Computed values

Within TASK on r2SCAN+rVV10 geometries, a ferroelectric Pca2_1 Hf0.5Zr0.5O2(111) film sandwiched between Ru(0001) electrodes under short-circuit conditions (6 cation planes thick, ordered alloy, hcp Ru strained to fit the film, abrupt single-domain model, polarization relative to cubic fluorite, Nb replacing the metal in the top electrode's first plane, P pointing away from the top interface) (remark: the same calculation in HSE06 missed its lab check) is found to have an n-type SBH (polarization away from the interface) of 1.22 eV, an electron barrier height for polarization directed toward the interface of 2.38 eV, a hole Schottky barrier height with polarization pointing away from the interface of 4.11 eV and a p-type SBH (polarization into the interface) of 2.95 eV.
a shorted capacitor of wurtzite Al0.67Sc0.33N (0001) on Mo(110) and under Ru(0001) (8 cation planes thick, ordered alloy with zigzag chains of the rarer cation, bcc Mo and hcp Ru strained to fit the film, abrupt single-domain model, polarized toward the top interface) was studied in r2SCAN+rVV10 (remark: the same calculation in HSE06 missed its lab check), where its n-type SBH (polarization away from the interface) equals 1.07 eV, its electron barrier height for polarization directed toward the interface equals 1.60 eV, its hole Schottky barrier height with polarization pointing away from the interface equals 2.28 eV and its p-type SBH (polarization into the interface) equals 1.75 eV.
Within r2SCAN+rVV10, a shorted capacitor of polar (Pca21) Hf0.5Zr0.5O2 (001) between Ti-ended TiN(111) electrodes (8 cation planes thick, ordered alloy, rock-salt TiN strained to fit the film, abrupt single-domain model, polarization counted from cubic fluorite, with La in place of all the outermost cations and 1/2 O removed for each outermost cation at its top interface, polarized toward the top interface) (remark: the same calculation in HSE06 missed its lab check; sensitive to spin) is found to have an n-type SBH (polarization away from the interface) of 0.91 eV, an electron barrier height for polarization directed toward the interface of 0.97 eV, a hole Schottky barrier height with polarization pointing away from the interface of 3.70 eV and a p-type SBH (polarization into the interface) of 3.63 eV.
a shorted capacitor of tetragonal (P4mm) PbTiO3 (001) on SrO-ended SrRuO3(001) and under Ir(001) (17 cation layers ending in TiO2, cubic perovskite SrRuO3 and fcc Ir coherently strained to the film, ideal abrupt interfaces, single-domain, P ↓ spontaneously reversed from P ↑) was studied in r2SCAN+rVV10 (remark: the same calculation in HSE06 missed its lab check; carriers spilled into the film in r2SCAN+rVV10, so barriers and fields reflect a pinned band edge, not the interface), where its n-type SBH (polarization away from the interface) equals 0.52 eV, its electron barrier height for polarization directed toward the interface equals -0.30 eV, its hole Schottky barrier height with polarization pointing away from the interface equals 1.47 eV and its p-type SBH (polarization into the interface) equals 2.29 eV.